Crystal  Case  Method  Average Hf–O bond distance for coordinated carboxy groups [angstrom]  d$_{avg}$(Hf–OH) [angstrom]  Average Hf–OH₂ bond length [angstrom]  Total number of HBs donated to the outer solvating waters  H-bond count with outer waters (solute as acceptor)
aqueous [Hf(C$_{2}$O$_{4}$)(OH)(H$_{2}$O)$_{4}$]⁺ ion  pentagonal bipyramidal, singlet, ligand bound by 2 carboxyl O; ligand, in any protonation state: oxalate  B3LYP-D4/C-PCM with 12 explicit outer waters  2.178  2.009  2.214  9  3